First-principles data

Compound	Symmetry	Functional	Remark	Bulk modulus [GPa]
Ta3W2Mo	P2/m, No. 10	DFT (PBEsol)	-	255
Sn5CdTe6	C2/m	PET-MAD-S 1.6 (machine-learned potential)	-	39
MgPbBr4	P2/m, No. 10	MACE-MPA-0+D3(BJ) (machine-learned potential)	-	16
MgZr2N	R3m, No. 160	DFT (PBEsol)	-	99
WAgCu	I4mm	DFT (PBEsol)	-	196
GaSI	Pmn2_1, No. 31	PET-OMat-S+D3(BJ) (machine-learned potential)	-	17
Y5CN4	R-3m, No. 166	PET-OMat-S (machine-learned potential)	-	145
Hf6Fe5Ni	Immm	r2SCAN meta-GGA	-	178
Y6Ni3PtAg6	P-6, No. 174	SevenNet-0 (machine-learned potential)	-	74
La4O	Pm-3m, No. 221	HSE06 hybrid DFT	-	46
ordered W0.5Mo0.5Ru3	P-3m1, No. 164	DFT (PBEsol)	-	335
FrLi2P	Pmmn, No. 59	DFT (PBEsol)	-	22
CdAl4As4Se	R3m, No. 160	DFT (PBEsol)	-	68
CaLa2As2	P4/mbm, No. 127	DFT (PBEsol)	-	63
Cd3HgS3Te	Pmm2, No. 25	DFT (PBEsol)	-	55
HfTi5In6	Immm	DFT (PBEsol)	-	109
HfZrMnSi2	C2/m, No. 12	r2SCAN meta-GGA	-	168
Pb6S5	C2/m	PET-MAD-S 1.6 (machine-learned potential)	-	43
MgWRh2	P4/mmm	PET-OMat-S (machine-learned potential)	-	166
Au4Cu	I4/mmm, No. 139	EAM (force field)	-	154
Y2AlN3	C2/m	DFT (PBEsol)	-	154
LaLu3Te2SeS	Pm, No. 6	PET-OMAD-S (machine-learned potential)	-	64
Sr3InO	Pm-3m	r2SCAN meta-GGA	-	43
LaCoNiGa5	Imm2, No. 44	r2SCAN meta-GGA	-	98
SrHOI	C2/m, No. 12	vdW-DF-cx	-	25
Ir2BiAsS2	P2_1, No. 4	HSE06 hybrid DFT	-	161
K2SCl6	Fm-3m, No. 225	DFT (PBEsol)	-	16
Cr2Co5Ir	I4/mmm, No. 139	MACE-MPA-0 (machine-learned potential)	-	208
Bi2Sb4Se4Te5	Cm, No. 8	PET-OMAD-S+D3(BJ) (machine-learned potential)	-	47
Rh3NiPt3	Cmcm	PET-OMat-S (machine-learned potential)	-	234
CoNi2Cu3Al6	Cmmm, No. 65	HSE06 hybrid DFT	doubtful	142
SrPdNiZn	R3m, No. 160	MACE-MPA-0 (machine-learned potential)	-	53